Formula & Symmetry & Case & Method & Unit-cell edge length a [Å] & Lattice parameter c [Å] & Average distance from the impurity site to the 6 nearest atoms [Å] & Lattice volume change on a per-atom basis [%] \\
\hline
Ti2TaC2Si & P3m1 & Ga substituting for Si (GaSi) (next to 6 Ti), 25% Ga & PBEsol & 3.082 & 17.75 & 2.785 & 0.956 \\